Relaxed structures from a DFT study of the Si vacancy at the Frank partial of vacancy type in Si (Fd-3m)

They can include metastable forms and reference structures, such as a clean host or a free molecule. Learned potentials proposed many of the starting structures, and made any amorphous part.

The defect in the dipole's cell (Si615, charge -1, net moment 1 μB), relaxed in r2SCAN:
615
Lattice="21.269 -20.057 -2.2998 19.0102 20.057 1.6686 0 0 15.3992" pbc="T T T"
Si 33.994 -6.037 -0.563
Si 33.972 -3.635 -0.561
Si 29.577 -3.132 -0.574
Si 36.216 -2.79 -0.587
Si 36.173 -0.394 -0.584
Si 31.822 -7.048 -0.526
Si 22.981 -13.39 -0.356
Si 23.016 -11.037 -0.362
Si 29.701 -10.607 -0.442
Si 25.244 -10.166 -0.392
Si 25.282 -7.807 -0.397
Si 20.733 -7.298 -0.356
Si 27.471 -6.808 -0.435
Si 20.735 -4.99 -0.355
Si 27.506 -4.429 -0.426
Si 22.939 -4.22 -0.361
Si 18.616 -1.137 -0.372
Si 18.408 -17.282 -0.324
Si 20.686 -16.53 -0.336
Si 20.723 -14.179 -0.333
Si 16.165 -13.319 -0.294
Si 16.188 -10.956 -0.289
Si 18.471 -10.34 -0.325
Si 18.493 -8.021 -0.335
Si 14.014 -6.874 -0.291
Si 14.034 -4.541 -0.328
Si 16.342 -4.166 -0.345
Si 22.822 -1.937 -0.291
Si 11.752 -9.705 -0.19
Si 11.723 -7.318 -0.16
Si 24.951 -1.133 -0.206
Si 24.821 1.135 -0.166
Si 7.347 -6.051 -0.08
Si 7.38 -3.635 -0.038
Si 9.651 -2.886 -0.044
Si 0.54 0.387 0.036
Si 27.079 1.436 -0.032
Si 2.793 -0.385 0.052
Si 7.302 0.435 0.137
Si 9.54 -0.351 0.248
Si 30.309 0.478 1.088
Si 13.187 -1.366 1.274
Si 32.633 -0.437 1.344
Si 39.66 -0.384 1.316
Si 37.403 0.389 1.302
Si 30.557 2.968 1.349
Si 30.674 -6.293 1.392
Si 30.599 -3.861 1.45
Si 32.787 -2.876 1.367
Si 15.467 -1.139 1.429
Si 32.845 3.668 1.378
Si 32.898 6.086 1.417
Si 26.356 -13.265 1.54
Si 26.383 -10.89 1.528
Si 28.563 -9.89 1.486
Si 28.592 -7.506 1.488
Si 24.127 -7.139 1.539
Si 24.15 -4.807 1.547
Si 26.359 -3.881 1.545
Si 15.44 1.126 1.526
Si 28.547 7.368 1.49
Si 28.513 9.752 1.522
Si 21.84 -17.293 1.584
Si 24.101 -16.496 1.575
Si 17.3 -14.125 1.622
Si 24.126 -14.134 1.566
Si 19.579 -13.425 1.595
Si 19.614 -11.084 1.594
Si 21.868 -10.317 1.567
Si 15.105 -10.084 1.644
Si 21.898 -7.982 1.562
Si 15.106 -7.74 1.629
Si 17.396 -7.236 1.593
Si 17.423 -4.938 1.58
Si 19.644 -4.224 1.573
Si 12.962 -3.651 1.595
Si 19.639 -1.919 1.559
Si 26.331 -1.561 1.645
Si 21.789 -1.153 1.613
Si 17.55 1.946 1.598
Si 23.959 4.18 1.646
Si 26.264 4.567 1.64
Si 26.262 6.903 1.611
Si 21.781 8.036 1.65
Si 24.071 10.98 1.616
Si 24.082 13.342 1.629
Si 12.832 -10.629 1.718
Si 21.734 1.148 1.672
Si 17.358 4.224 1.676
Si 12.768 4.416 1.74
Si 19.559 5.001 1.662
Si 19.542 7.309 1.673
Si 14.981 7.805 1.716
Si 15.006 10.167 1.723
Si 21.79 10.355 1.65
Si 17.235 11.041 1.691
Si 17.257 13.395 1.695
Si 19.515 14.184 1.67
Si 19.538 16.535 1.682
Si 21.814 17.288 1.669
Si 8.404 -6.991 1.828
Si 10.65 -6.363 1.791
Si 10.656 -3.946 1.839
Si 28.012 0.213 1.817
Si 23.884 1.907 1.761
Si 12.791 6.794 1.757
Si 10.545 10.601 1.778
Si 3.959 -3.554 1.917
Si 6.232 -2.803 1.904
Si 10.685 3.14 1.936
Si 6.217 3.654 1.94
Si 6.228 6.047 1.914
Si 8.408 7.047 1.88
Si 6.18 -0.391 2.035
Si 3.938 0.402 1.987
Si 3.979 2.795 1.95
Si 10.562 0.675 2.23
Si 12.608 -0.119 3.141
Si 36.234 -2.791 3.244
Si 36.244 -0.396 3.2
Si 33.987 0.402 3.168
Si 31.826 -7.053 3.305
Si 34.001 -6.042 3.277
Si 33.994 -3.642 3.263
Si 29.404 -3.035 3.348
Si 33.988 2.822 3.287
Si 36.266 3.564 3.274
Si 29.699 -10.604 3.408
Si 27.436 -6.854 3.427
Si 27.535 -4.508 3.449
Si 16.469 -1.899 3.373
Si 14.227 1.582 3.444
Si 29.636 4.011 3.355
Si 29.623 6.42 3.395
Si 31.864 7.043 3.359
Si 18.412 -17.283 3.522
Si 20.688 -16.532 3.512
Si 20.722 -14.183 3.516
Si 22.977 -13.398 3.494
Si 23.008 -11.05 3.489
Si 18.48 -10.331 3.525
Si 25.232 -10.188 3.46
Si 18.502 -8.012 3.514
Si 25.264 -7.84 3.461
Si 20.743 -7.289 3.491
Si 20.748 -4.98 3.492
Si 14.035 -4.541 3.522
Si 16.343 -4.167 3.504
Si 22.956 -4.211 3.478
Si 22.873 -1.922 3.506
Si 18.616 -1.138 3.47
Si 25.019 -1.126 3.529
Si 18.562 1.162 3.524
Si 25.173 7.774 3.538
Si 25.165 10.119 3.532
Si 27.437 10.68 3.464
Si 16.185 -13.305 3.558
Si 16.199 -10.944 3.562
Si 14.015 -6.874 3.559
Si 25.008 1.136 3.641
Si 20.707 1.93 3.58
Si 27.35 3.651 3.562
Si 13.97 3.865 3.639
Si 20.659 4.237 3.58
Si 16.159 4.818 3.611
Si 22.877 4.955 3.569
Si 16.15 7.145 3.632
Si 22.885 7.255 3.569
Si 18.377 7.993 3.603
Si 18.389 10.326 3.609
Si 20.643 11.096 3.581
Si 20.665 13.436 3.588
Si 16.107 14.136 3.622
Si 22.943 14.14 3.562
Si 16.118 16.501 3.622
Si 18.381 17.295 3.608
Si 11.753 -9.704 3.661
Si 11.723 -7.318 3.691
Si 11.654 7.489 3.694
Si 11.684 9.879 3.694
Si 13.861 10.889 3.653
Si 13.877 13.269 3.65
Si 7.346 -6.05 3.769
Si 7.379 -3.634 3.811
Si 9.651 -2.885 3.805
Si 27.329 1.321 3.778
Si 9.549 6.317 3.805
Si 2.794 -0.384 3.899
Si 0.541 0.387 3.878
Si 7.354 2.871 3.868
Si 9.539 3.887 3.854
Si 7.3 0.436 3.985
Si 9.539 -0.35 4.097
Si 30.66 -3.931 5.131
Si 13.186 -1.366 5.122
Si 32.997 -0.434 5.12
Si 37.41 0.389 5.139
Si 30.868 0.518 5.136
Si 32.844 -2.88 5.185
Si 39.665 -0.382 5.16
Si 32.898 3.693 5.24
Si 28.567 -9.895 5.346
Si 28.605 -7.513 5.334
Si 30.712 -6.338 5.251
Si 15.466 -1.138 5.275
Si 30.638 2.977 5.28
Si 32.924 6.103 5.268
Si 28.549 7.37 5.341
Si 21.842 -17.292 5.435
Si 24.102 -16.496 5.426
Si 24.127 -14.133 5.417
Si 19.585 -13.424 5.448
Si 26.356 -13.266 5.393
Si 19.614 -11.084 5.446
Si 26.385 -10.892 5.38
Si 21.867 -10.32 5.418
Si 21.89 -7.987 5.416
Si 17.398 -7.235 5.442
Si 24.114 -7.149 5.39
Si 17.426 -4.937 5.428
Si 24.125 -4.821 5.405
Si 19.648 -4.223 5.417
Si 26.318 -3.899 5.364
Si 12.961 -3.651 5.445
Si 19.664 -1.917 5.387
Si 21.822 -1.155 5.425
Si 15.438 1.126 5.373
Si 17.548 1.946 5.442
Si 28.514 9.754 5.372
Si 17.31 -14.121 5.475
Si 15.106 -10.084 5.494
Si 15.106 -7.74 5.478
Si 26.128 -1.598 5.513
Si 21.777 1.146 5.483
Si 23.942 1.89 5.542
Si 17.358 4.224 5.522
Si 23.962 4.169 5.484
Si 26.262 4.559 5.473
Si 19.559 5.002 5.507
Si 26.267 6.897 5.45
Si 19.541 7.309 5.521
Si 21.78 8.036 5.496
Si 21.79 10.356 5.498
Si 17.234 11.041 5.539
Si 24.071 10.981 5.464
Si 24.081 13.342 5.477
Si 17.257 13.394 5.541
Si 19.515 14.184 5.518
Si 19.539 16.535 5.527
Si 21.815 17.289 5.517
Si 12.832 -10.632 5.569
Si 10.649 -6.363 5.641
Si 12.767 4.416 5.589
Si 12.79 6.794 5.606
Si 14.98 7.805 5.565
Si 15.005 10.166 5.57
Si 10.546 10.598 5.623
Si 8.403 -6.99 5.678
Si 10.655 -3.946 5.688
Si 8.406 7.049 5.731
Si 3.959 -3.552 5.766
Si 6.231 -2.802 5.753
Si 27.755 0.1 5.81
Si 3.938 0.403 5.836
Si 3.978 2.796 5.8
Si 10.685 3.14 5.785
Si 6.216 3.655 5.79
Si 6.227 6.048 5.764
Si 6.179 -0.39 5.884
Si 10.56 0.674 6.081
Si 29.743 -0.691 6.802
Si 12.609 -0.12 6.991
Si 34.015 -6.052 7.128
Si 34.012 -3.654 7.099
Si 29.605 -3.17 7.086
Si 36.253 -2.794 7.095
Si 36.324 -0.4 7.082
Si 34.104 0.407 7.054
Si 34.027 2.824 7.144
Si 36.291 3.571 7.129
Si 31.847 -7.077 7.163
Si 16.48 -1.897 7.213
Si 29.616 4.021 7.213
Si 31.863 7.038 7.209
Si 22.985 -13.388 7.346
Si 23.018 -11.036 7.339
Si 29.704 -10.613 7.262
Si 25.246 -10.166 7.31
Si 25.282 -7.806 7.308
Si 20.73 -7.299 7.344
Si 27.473 -6.804 7.268
Si 20.728 -4.991 7.345
Si 27.507 -4.424 7.281
Si 22.929 -4.22 7.332
Si 18.63 -1.138 7.302
Si 14.228 1.582 7.292
Si 29.614 6.428 7.251
Si 27.435 10.68 7.313
Si 18.427 -17.278 7.38
Si 20.698 -16.526 7.366
Si 20.73 -14.176 7.368
Si 16.174 -13.319 7.407
Si 16.19 -10.956 7.412
Si 18.472 -10.34 7.375
Si 18.491 -8.021 7.365
Si 14.015 -6.873 7.408
Si 14.036 -4.54 7.37
Si 16.344 -4.165 7.351
Si 22.781 -1.937 7.38
Si 24.895 -1.125 7.423
Si 18.581 1.162 7.356
Si 20.732 1.928 7.399
Si 27.319 3.676 7.408
Si 20.658 4.234 7.423
Si 22.874 4.95 7.408
Si 22.886 7.251 7.412
Si 25.173 7.77 7.379
Si 25.164 10.117 7.378
Si 20.643 11.096 7.429
Si 20.665 13.436 7.437
Si 22.943 14.142 7.41
Si 11.752 -9.705 7.51
Si 11.724 -7.318 7.54
Si 24.871 1.143 7.528
Si 13.971 3.865 7.488
Si 16.16 4.817 7.459
Si 16.15 7.144 7.48
Si 11.654 7.489 7.544
Si 18.376 7.992 7.452
Si 11.685 9.879 7.542
Si 18.389 10.326 7.458
Si 13.863 10.886 7.502
Si 13.881 13.265 7.494
Si 16.11 14.136 7.469
Si 16.124 16.501 7.465
Si 18.385 17.297 7.455
Si 7.344 -6.048 7.618
Si 7.377 -3.632 7.661
Si 9.65 -2.884 7.656
Si 2.794 -0.384 7.749
Si 0.543 0.388 7.728
Si 27.151 1.374 7.667
Si 7.353 2.871 7.719
Si 9.538 3.886 7.705
Si 9.548 6.316 7.655
Si 7.296 0.436 7.838
Si 9.537 -0.35 7.948
Si 30.718 0.358 8.786
Si 32.952 -0.426 8.929
Si 30.72 -3.895 9.037
Si 32.895 -2.868 9.031
Si 13.2 -1.366 8.971
Si 39.691 -0.384 9.027
Si 37.452 0.394 9.015
Si 30.709 -6.329 9.083
Si 15.482 -1.138 9.122
Si 30.607 2.91 9.076
Si 32.875 3.659 9.08
Si 32.91 6.08 9.117
Si 26.356 -13.264 9.243
Si 26.385 -10.888 9.23
Si 28.566 -9.889 9.19
Si 28.603 -7.499 9.182
Si 24.116 -7.142 9.238
Si 24.119 -4.814 9.249
Si 26.309 -3.867 9.224
Si 19.619 -1.921 9.249
Si 15.449 1.127 9.214
Si 28.541 7.375 9.193
Si 28.511 9.758 9.224
Si 21.841 -17.293 9.292
Si 24.102 -16.495 9.279
Si 17.304 -14.125 9.324
Si 24.127 -14.132 9.268
Si 19.582 -13.425 9.297
Si 19.612 -11.085 9.296
Si 21.867 -10.318 9.268
Si 15.099 -10.091 9.344
Si 21.889 -7.985 9.264
Si 15.1 -7.746 9.329
Si 17.39 -7.24 9.293
Si 17.416 -4.942 9.279
Si 19.635 -4.227 9.271
Si 12.963 -3.65 9.294
Si 21.762 -1.153 9.299
Si 17.562 1.944 9.28
Si 23.942 4.184 9.339
Si 26.243 4.573 9.323
Si 26.256 6.908 9.301
Si 21.78 8.033 9.342
Si 21.788 10.354 9.346
Si 24.068 10.982 9.31
Si 24.079 13.344 9.326
Si 12.826 -10.64 9.417
Si 26.073 -1.575 9.373
Si 21.71 1.148 9.35
Si 23.853 1.911 9.427
Si 17.359 4.222 9.37
Si 12.769 4.416 9.439
Si 19.558 4.999 9.354
Si 19.541 7.307 9.369
Si 14.982 7.804 9.415
Si 15.007 10.165 9.42
Si 17.236 11.04 9.389
Si 17.259 13.394 9.39
Si 19.516 14.184 9.368
Si 19.54 16.535 9.377
Si 21.816 17.289 9.367
Si 8.403 -6.986 9.527
Si 10.65 -6.361 9.489
Si 10.657 -3.944 9.537
Si 12.791 6.794 9.456
Si 10.555 10.581 9.485
Si 3.956 -3.553 9.618
Si 6.229 -2.803 9.605
Si 10.687 3.139 9.635
Si 6.215 3.652 9.642
Si 6.227 6.045 9.616
Si 8.408 7.043 9.585
Si 6.172 -0.391 9.738
Si 27.686 0.134 9.669
Si 3.928 0.402 9.693
Si 3.976 2.794 9.652
Si 10.567 0.673 9.929
Si 29.696 -0.676 10.64
Si 12.618 -0.118 10.837
Si 36.257 -2.79 10.947
Si 36.29 -0.395 10.919
Si 34.058 0.406 10.886
Si 31.843 -7.055 11.01
Si 34.017 -6.047 10.978
Si 34.024 -3.65 10.961
Si 29.576 -3.145 10.952
Si 34.011 2.822 10.991
Si 36.281 3.567 10.977
Si 29.607 3.987 11.031
Si 29.704 -10.606 11.108
Si 27.47 -6.802 11.117
Si 27.499 -4.423 11.129
Si 16.473 -1.898 11.075
Si 14.241 1.582 11.139
Si 29.61 6.407 11.086
Si 31.855 7.028 11.055
Si 18.406 -17.283 11.233
Si 20.685 -16.532 11.217
Si 20.722 -14.18 11.219
Si 22.98 -13.39 11.195
Si 23.015 -11.037 11.188
Si 18.47 -10.342 11.225
Si 25.244 -10.166 11.159
Si 18.489 -8.023 11.215
Si 25.28 -7.806 11.156
Si 20.728 -7.3 11.193
Si 20.726 -4.993 11.194
Si 14.033 -4.542 11.221
Si 16.341 -4.167 11.204
Si 22.926 -4.219 11.183
Si 22.752 -1.939 11.235
Si 18.621 -1.139 11.177
Si 18.551 1.161 11.218
Si 27.304 3.687 11.25
Si 25.163 7.783 11.228
Si 25.16 10.125 11.227
Si 27.432 10.687 11.162
Si 16.169 -13.321 11.256
Si 16.188 -10.958 11.261
Si 14.013 -6.875 11.259
Si 24.856 -1.115 11.288
Si 20.693 1.93 11.27
Si 13.974 3.864 11.337
Si 20.648 4.237 11.278
Si 16.163 4.816 11.309
Si 22.863 4.957 11.266
Si 16.152 7.144 11.331
Si 22.879 7.257 11.266
Si 18.379 7.991 11.302
Si 18.389 10.326 11.309
Si 20.643 11.095 11.28
Si 13.889 13.262 11.349
Si 20.663 13.436 11.288
Si 16.116 14.133 11.323
Si 22.942 14.14 11.262
Si 16.131 16.498 11.319
Si 18.391 17.296 11.309
Si 11.75 -9.706 11.358
Si 11.722 -7.319 11.389
Si 24.825 1.151 11.381
Si 11.658 7.482 11.399
Si 11.693 9.87 11.4
Si 13.868 10.883 11.354
Si 7.345 -6.049 11.47
Si 7.379 -3.633 11.512
Si 9.651 -2.885 11.505
Si 27.098 1.394 11.525
Si 9.551 6.312 11.507
Si 2.788 -0.385 11.614
Si 0.532 0.387 11.604
Si 7.355 2.869 11.569
Si 9.54 3.883 11.555
Si 7.3 0.435 11.685
Si 9.54 -0.351 11.795
Si 30.697 0.379 12.596
Si 13.19 -1.365 12.822
Si 32.917 -0.42 12.776
Si 30.703 -6.319 12.936
Si 30.705 -3.883 12.899
Si 32.879 -2.862 12.88
Si 39.635 -0.382 12.892
Si 37.364 0.388 12.891
Si 30.593 2.92 12.915
Si 32.862 3.659 12.928
Si 28.567 -9.889 13.037
Si 28.603 -7.501 13.03
Si 15.47 -1.138 12.978
Si 32.904 6.079 12.965
Si 28.537 7.376 13.028
Si 21.84 -17.293 13.138
Si 24.101 -16.495 13.126
Si 24.127 -14.132 13.116
Si 19.574 -13.43 13.147
Si 26.356 -13.263 13.091
Si 19.609 -11.089 13.145
Si 26.385 -10.887 13.078
Si 21.864 -10.32 13.117
Si 21.889 -7.986 13.113
Si 17.392 -7.238 13.143
Si 24.116 -7.141 13.087
Si 17.419 -4.94 13.13
Si 24.122 -4.812 13.098
Si 19.639 -4.226 13.124
Si 26.31 -3.859 13.075
Si 12.962 -3.65 13.144
Si 19.639 -1.92 13.116
Si 15.443 1.127 13.075
Si 17.554 1.945 13.147
Si 26.25 6.922 13.146
Si 28.509 9.758 13.066
Si 17.293 -14.132 13.175
Si 15.101 -10.088 13.193
Si 15.102 -7.744 13.178
Si 26.063 -1.566 13.214
Si 21.79 -1.154 13.18
Si 21.697 1.146 13.207
Si 17.358 4.224 13.225
Si 23.936 4.183 13.192
Si 26.231 4.594 13.164
Si 19.558 5.001 13.211
Si 19.541 7.308 13.223
Si 21.78 8.036 13.199
Si 21.789 10.355 13.199
Si 17.236 11.041 13.242
Si 24.07 10.98 13.165
Si 24.081 13.342 13.178
Si 17.258 13.395 13.247
Si 19.515 14.184 13.222
Si 19.535 16.536 13.235
Si 21.812 17.288 13.222
Si 12.827 -10.635 13.265
Si 10.65 -6.363 13.34
Si 23.835 1.91 13.293
Si 12.771 4.412 13.29
Si 12.794 6.79 13.309
Si 14.983 7.804 13.267
Si 15.007 10.166 13.275
Si 10.553 10.595 13.328
Si 8.404 -6.991 13.377
Si 10.656 -3.945 13.388
Si 8.409 7.047 13.431
Si 3.959 -3.554 13.468
Si 6.231 -2.803 13.455
Si 27.651 0.162 13.503
Si 3.941 0.403 13.541
Si 3.98 2.796 13.502
Si 10.687 3.137 13.485
Si 6.218 3.654 13.491
Si 6.229 6.048 13.464
Si 6.182 -0.392 13.586
Si 10.562 0.673 13.779
Si 29.667 -0.647 14.431
Si 12.61 -0.12 14.69
Si 33.875 0.391 14.821
Si 33.977 2.813 14.85
Si 36.259 3.557 14.829
Si 16.47 -1.897 14.924
Si 29.59 4.027 14.864
Si 29.604 6.429 14.926
Si 31.853 7.035 14.903
Si 14.23 1.581 14.994
Si 27.435 10.679 15.013
Si 18.563 1.163 15.078
Si 20.708 1.931 15.138
Si 27.294 3.715 15.081
Si 20.655 4.238 15.133
Si 22.872 4.957 15.125
Si 22.884 7.257 15.12
Si 25.171 7.773 15.089
Si 25.163 10.118 15.082
Si 20.644 11.096 15.131
Si 20.666 13.435 15.139
Si 22.943 14.14 15.113
Si 13.972 3.863 15.19
Si 16.161 4.816 15.161
Si 16.151 7.144 15.182
Si 11.656 7.489 15.245
Si 18.378 7.992 15.154
Si 11.686 9.881 15.248
Si 18.39 10.325 15.16
Si 13.862 10.89 15.207
Si 13.877 13.271 15.208
Si 16.106 14.139 15.177
Si 16.113 16.505 15.184
Si 18.376 17.297 15.166
Si 7.356 2.87 15.418
Si 9.54 3.885 15.403
Si 9.551 6.315 15.355
